chalcopyrite cadmium germanium arsenide, substitutional manganese impurity at the cadmium site, sublattice concentration 1/8 by r²SCAN => lattice constant a 5.972 Å, lattice constant c 11.26 Å, mean distance from the doped site to its 4 nearest neighbours 2.557 Å, change in volume per atom -0.826 %
Ba2MoO4 [I4/mmm, tetragonal] by r²SCAN => lattice constant a 3.992 Å, lattice constant c 13.62 Å, density 6.650 g/cm³, mean distance to the nearest neighbour 2.226 Å, mean distance from O to its nearest neighbour 2.049 Å
Pd3In [Pmmn, orthorhombic], substitutional magnesium impurity at the indium site, sublattice concentration 1/8 by r²SCAN => lattice constant a 4.601 Å, lattice constant b 5.802 Å, lattice constant c 4.767 Å, mean distance from the doped site to its 12 nearest neighbours 2.812 Å, change in volume per atom -0.518 %
2H-TaSe2 [P63/mmc], O substituting for Se, 1 in 16 by r2SCAN+D3(BJ) => lattice constant a 3.417 Å, lattice constant c 13.00 Å, mean distance from the doped site to its 3 nearest neighbours 2.064 Å, change in volume per atom -1.459 %